Computed values

formula; case; theory; remark; result
Nb-doped InGaZnO4 (R3m, 4% of Ga sites, 4.9×10²⁰ cm⁻³); crystalline, separate Ga and Zn layers, periodic dopants (q = 0, site sym. m), undoped r2SCAN cell, w/o SOC; TASK on r2SCAN geometries; not checked against measurements; electron–dopant coupling strength (RMS matrix element × cell volume, Δk = 0.50 Å⁻¹, 0.80 eV from the CB edge) 12 eV Å³
Zn2SnO4 (P4122), with 6.25% of Zn replaced by W (1.5 × 10^21 cm^-3); ordered neutral dopants, site CN = 6 (O neighbors), undoped-host lattice (r2SCAN), site sym. 2, w/o SOC; LAK on r2SCAN geometries; not checked against measurements; electron–dopant coupling strength (RMS matrix element × cell volume, Δk = 0.81 Å⁻¹, 1.69 eV from the CB edge) 9 eV Å³
F-43m phase of BP with C-for-B substitution at 6.25% of the B positions (doping level 2.7×10²¹ cm⁻³); neutral dopants on a regular lattice, r2SCAN cell of the dopant-free crystal, SOC off; TASK on r2SCAN geometries; not checked against measurements; electron–dopant coupling strength (RMS matrix element × cell volume, Δk = 1.39 Å⁻¹, 0.10 eV from the CB edge) 70 eV Å³